hexagonal CaP (calcium monophosphide) in P-62m, No. 189, (10-11) slab, terminated by a half layer of Ca over CaP, from the bulk band edges | HSE06 | E_vac − E_VBM: 2.93 eV
orthorhombic SrB4S7(110) surface in Pmn2_1, No. 31, terminated by S over Sr, from the bulk band edges | HSE06 | E_vac − E_VBM: 6.13 eV
In2V2O7 in Cm, (110) surface, ending in O over V, from the bulk band edges | r2SCAN+U | E_vac − E_VBM: 5.08 eV
tetragonal yttrium oxyfluoride(001) surface, terminated by F over Y, from the bulk band edges | HSE06 | E_vac − E_VBM: 11.82 eV
orthorhombic BaSi6N8(110) surface in Imm2, No. 44, terminated by a half layer of Ba over N, from the bulk band edges | HSE06 | E_vac − E_VBM: 4.78 eV
triclinic Na2Cr2O7 (sodium dichromate) in P-1, No. 2, (001) slab, terminated by Na over NaO, from the bulk band edges | r2SCAN | E_vac − E_VBM: 6.60 eV
orthorhombic CuGaTeSe(110) surface in I2_12_12_1, No. 24, terminated by CuGaTe2 over CuGaSe2, from the bulk band edges | r2SCAN+rVV10 | E_vac − E_VBM: 4.91 eV
Ni2SiO4 in Fd-3m, (111) surface, ending in half a plane of Ni over 4 O, from the bulk band edges | r2SCAN+U | E_vac − E_VBM: 4.62 eV
cubic ordered GaSb0.75As0.25(110) surface in P-43m, No. 215, terminated by Ga2SbAs over Ga2Sb2, from the bulk band edges | r2SCAN+rVV10 | E_vac − E_VBM: 4.68 eV
monoclinic Sr2BN2I(10-1) surface in P2_1/m, No. 11, terminated by 2 I over Sr, from the bulk band edges | HSE06 | E_vac − E_VBM: 5.88 eV
tetragonal AgCd2GaSe4(110) surface in I-42m, No. 121, terminated by AgGaSe2 over Se, from the bulk band edges | HSE06 | E_vac − E_VBM: 6.12 eV
rhombohedral SrCaSeS(10-17) surface in R3m, No. 160, terminated by a half layer of Ca over Se, from the bulk band edges | HSE06 | E_vac − E_VBM: 4.94 eV
rhombohedral Ba3SrIrO6(10-11) surface in R-3c, No. 167, terminated by Ba over O, from the bulk band edges | HSE06 | E_vac − E_VBM: 3.64 eV
monoclinic Cu2Al2Se3S(20-1) surface in C2, No. 5, terminated by Se over Al, from the bulk band edges | HSE06 | E_vac − E_VBM: 6.02 eV
Zn3TeSe2 in Cc, (010) surface, ending in ZnTeSe over Zn, from the bulk band edges | HSE06 | E_vac − E_VBM: 6.00 eV
triclinic Ba3Si2B6O16(011) surface in P-1, No. 2, terminated by O over BO2, from the bulk band edges | HSE06 | E_vac − E_VBM: 7.75 eV
monoclinic RbVO2(SeO4)·3H2O(100) surface in P2_1, No. 4, terminated by H over O and O, from the bulk band edges | HSE06 | E_vac − E_VBM: 8.11 eV
tetragonal La2MoO5(101) surface in I4/m, No. 87, terminated by O over La, from the bulk band edges | HSE06 | E_vac − E_VBM: 4.41 eV
monoclinic Sr2CdWO6(010) surface, terminated by O over O, from the bulk band edges | r2SCAN | E_vac − E_VBM: 6.54 eV
monoclinic BaBi2O4(100) surface in C2/m, No. 12, terminated by Bi over O, from the bulk band edges | HSE06 | E_vac − E_VBM: 5.27 eV
rhombohedral SrMn(CO3)2(0001) surface in R-3, No. 148, terminated by a half layer of Mn over CO3, from the bulk band edges | r2SCAN+U | E_vac − E_VBM: 4.67 eV
rhombohedral CdZnTeSe(01-18) surface in R3m, No. 160, terminated by ZnTe over CdSe, from the bulk band edges | r2SCAN+rVV10 | E_vac − E_VBM: 5.49 eV
orthorhombic SnO2 (tin dioxide) in Pbcn, No. 60, (001) slab, terminated by O over Sn, O, O, Sn, O, O and Sn, from the bulk band edges | r2SCAN | E_vac − E_VBM: 8.17 eV; vs measured: SnO2 (P42/mnm): ionisation energy 8.6 eV
cubic Sc4C3(110) surface in I-43d, No. 220, terminated by a half layer of C over C and Sc, from the bulk band edges | r2SCAN | E_vac − E_VBM: 3.53 eV
double perovskite Sr2GdRuO6(010) surface, terminated by O over O and Sr, from the bulk band edges | HSE06 | E_vac − E_VBM: 6.42 eV
tetragonal MgGeP2 (magnesium germanium phosphide) in I-42d, No. 122, (110) slab, terminated by P over MgGe, from the bulk band edges | HSE06 | E_vac − E_VBM: 5.76 eV
AgPtF5 in C2/c, (13-1) surface, ending in half a plane of F over F, half a plane of F and F, from the bulk band edges | HSE06 | E_vac − E_VBM: 8.68 eV
monoclinic Ge2SiO6(110) surface in C2/c, No. 15, terminated by O over Ge, from the bulk band edges | r2SCAN | E_vac − E_VBM: 8.22 eV
K3Zn2F7 in I4/mmm, (101) surface, ending in half a plane of F over ZnF, F and K, from the bulk band edges | HSE06 | E_vac − E_VBM: 7.89 eV
monoclinic Rb2Gd4Cu4S9(001) surface in C2/m, No. 12, terminated by Cu over S, from the bulk band edges | r2SCAN | E_vac − E_VBM: 4.75 eV
rhombohedral Ti2FeNiSb2(01-12) surface in R3m, No. 160, terminated by 2 Ti over FeNi, from the bulk band edges | r2SCAN | E_vac − E_VBM: 3.90 eV
monoclinic FeP3O11(11-1) surface in C2/c, No. 15, terminated by O over a half layer of O, O, P, a half layer of O, O, O and P, from the bulk band edges | r2SCAN+U | E_vac − E_VBM: 9.71 eV